Simulation summary

| Compound | Theory | Remark | Volumetric mass density [g cm⁻³] | Young modulus [GPa] | Average coordination number | Average bond length d_avg [Å] | Energy of formation ΔEf [eV per atom] |
|---|---|---|---|---|---|---|---|
| Ge26Te38Se18S18 glass | r2SCAN+rVV10 | a learned potential made the glass | 4.568 | 19.6 | 2.55 | 2.486 | -0.0965 |